Simulation summary

* CuNCO in No. 63: PBEsol+D3(BJ) (remark: doubtful: it includes the strain energy of another functional's geometry) formation energy 0.38 eV/atom
* Ti2Ge in I4/mmm: DFT (PBEsol) formation energy -0.66 eV/atom
* spinel Sc2CdSe4: DFT-LDA formation energy -1.38 eV/atom
* Rb2NaMgF6 in No. 225: vdW-DF-cx formation energy -2.96 eV/atom
* Pt4Cu3 in No. 146: DFT (PBEsol) formation energy -0.10 eV/atom
* In3Al2Ga2SbAs6 in Cm: SevenNet-l3i5 (machine-learned potential) formation energy -0.30 eV/atom
* TiNb in No. 74: PET-OMat-S (machine-learned potential) formation energy 0.04 eV/atom
* Ag2SiTe3 in No. 36: AM05 (remark: doubtful: it includes the strain energy of another functional's geometry) formation energy -0.04 eV/atom
* Ca2As2O7 in No. 2: DFT (r2SCAN) formation energy -2.28 eV/atom
* MgZr2C in R-3m: RPA@r2SCAN formation energy -0.55 eV/atom
* MgHgTe2 in Pmn21: r2SCAN+SOC formation energy -0.63 eV/atom
* LaMnSi3 in No. 107: RPA@r2SCAN formation energy -0.41 eV/atom
* TaTiN2 in No. 51: DFT (PBEsol) formation energy -1.36 eV/atom
* LaNaS2 in R3m: DFT (r2SCAN) formation energy -2.08 eV/atom
* RbInSnBr6 in No. 149: DFT (PBEsol) formation energy -1.16 eV/atom
* Sc2YN3 in No. 164: DFT (r2SCAN) formation energy -2.10 eV/atom
* TiRuPtAl in No. 216: DFT (PBEsol) formation energy -0.85 eV/atom
* YNi6P4 in No. 187: DFT (r2SCAN) formation energy -0.72 eV/atom
* Cu3ZnGa2 in No. 123: N12 formation energy -0.12 eV/atom
* Mg2Sc3AlO8 in No. 166: RPA@r2SCAN formation energy -3.50 eV/atom
* Zr3TaN4 in No. 25: vdW-DF-C09 formation energy -2.04 eV/atom
* Ti4CuAl3 in No. 123: hybrid DFT (HSE06) (remark: doubtful: it includes the strain energy of another functional's geometry) formation energy -0.34 eV/atom
* Pb3S2Se in No. 63: DFT (PBEsol) formation energy -0.54 eV/atom
* CdPtAl5 in No. 123: r2SCAN-L formation energy -0.22 eV/atom